{"formula": "In3Ga2PAs4(010) surface", "sg": "Cm", "case": "6.2 Å film", "xc": "DFT-r2SCAN", "E_vac − E_CBM [eV]": 4.5}
{"formula": "CsNaPo", "sg": "P4/nmm", "case": "(100) surface, 8.0 Å film", "xc": "DFT-HSE06", "E_vac − E_CBM [eV]": 2.3}
{"formula": "GdO2", "sg": "C2/m", "case": "(010) surface, 5.8 Å film", "xc": "DFT-HSE06", "E_vac − E_CBM [eV]": 1.1}
{"formula": "CsO3Cl(11-20) surface", "sg": "R3m", "case": "12.7 Å film", "xc": "AM05", "E_vac − E_CBM [eV]": 1.3}
{"formula": "InSbGeTe4", "case": "atomically thin sheet", "xc": "DFT-HSE06", "remark": "doubtful", "E_vac − E_CBM [eV]": 4.3}
{"formula": "Sr2AlBiO6", "sg": "I4/m", "case": "(100) surface, 5.6 Å film", "xc": "DFT-HSE06", "E_vac − E_CBM [eV]": 3.5}
{"formula": "TaMoSe4", "sg": "Cm", "case": "sheet, 2 layers", "xc": "HSE12s+SOC", "remark": "doubtful: this k-mesh is coarse for a metal", "E_vac − E_CBM [eV]": 5.4}
{"formula": "TaTe4I", "sg": "P-1", "case": "atomically thin sheet, 1 layer", "xc": "DFT (LDA)", "E_vac − E_CBM [eV]": 4.5}
{"formula": "BaBi2O4", "sg": "R-3m", "case": "atomically thin sheet, 3 layers", "xc": "rVV10", "E_vac − E_CBM [eV]": 2.5}
{"formula": "AcTlI", "case": "neutral Tl-on-I antisite in a sheet, 24-atom cell", "xc": "BEEF-vdW", "E_vac − E_CBM [eV]": 3.9}
{"formula": "NaCuC2(110) surface", "sg": "P4/mmm", "case": "15.8 Å film", "xc": "HLE17", "E_vac − E_CBM [eV]": 3.9}
{"formula": "InSb3S6", "sg": "Cmc21", "case": "sheet, 1 layer", "xc": "r2SCAN+D3(BJ)", "E_vac − E_CBM [eV]": 4.3}
{"formula": "SbS2", "case": "Bi substituting for S (next to 1 Sb) in a sheet, 1 in 20", "xc": "DFT-HSE06", "remark": "doubtful: the cells may differ in a second way, such as a distortion that only some of them made, so their differences needn't come from the stated change", "E_vac − E_CBM [eV]": 4.5}
{"formula": "Hf2SSe3", "case": "neutral Se vacancy (site 2 of 3) in a sheet, 36-atom cell", "xc": "DFT-HSE06", "E_vac − E_CBM [eV]": 4.6}
{"formula": "ZnAlPS", "sg": "R3m", "case": "(11-20) surface, 9.6 Å film", "xc": "DFT-r2SCAN", "E_vac − E_CBM [eV]": 3.9}
{"formula": "CuAlSe2(101) surface", "sg": "P42/m", "case": "8.3 Å film", "xc": "DFT-r2SCAN", "E_vac − E_CBM [eV]": 3.6}
{"formula": "PbPo(110) surface", "sg": "Fm-3m", "case": "11.6 Å film", "xc": "TASK", "E_vac − E_CBM [eV]": 3.8}
{"formula": "wolframite-type GaTaO4(001) surface", "case": "7.4 Å film", "xc": "DFT-r2SCAN", "E_vac − E_CBM [eV]": 3.6}
{"formula": "Ca2CuFeO3S", "case": "film with its surfaces parallel to the (100) planes, about 8 Å thick, with Al for the outermost Fe", "xc": "DFT-HSE06", "remark": "doubtful", "E_vac − E_CBM [eV]": 3.0}
{"formula": "RbLi2BiCl6", "sg": "R-3", "case": "(11-20) surface, 9.9 Å film", "xc": "BLYP+D3(BJ)", "remark": "doubtful: the cell's symmetry or starting geometry may have kept it from a lower structure", "E_vac − E_CBM [eV]": 3.5}
{"formula": "ordered Zr0.5Ti0.5I2", "case": "point defect Nb_Zr in a sheet, 1 in 6", "xc": "DFT-HSE06", "remark": "doubtful", "E_vac − E_CBM [eV]": 3.4}
{"formula": "arsenopyrite-type RhP2(100) surface", "case": "10.6 Å film", "xc": "HISS", "E_vac − E_CBM [eV]": 5.4}
{"formula": "orthorhombic perovskite LaVO3(100) surface", "case": "8.2 Å film", "xc": "DFT-r2SCAN", "remark": "not the ground state", "E_vac − E_CBM [eV]": 3.1}
{"formula": "Cd2Zn3S4Se(100) surface", "sg": "Imm2", "case": "3.9 Å film", "xc": "DFT-HSE06", "E_vac − E_CBM [eV]": 3.2}